Computed values

solid Ga2(C7H16NO2)2(Me)4 (C7H16NO2 has SMILES COCCNCC(C)(C)[O-]), molecular crystal, SG P-1, 2 f.u./primitive cell, hypothetical packing modeled on the Al analog
functional: rev-vdW-DF2
shortest intermolecular Ga···C distance: 4.13 Å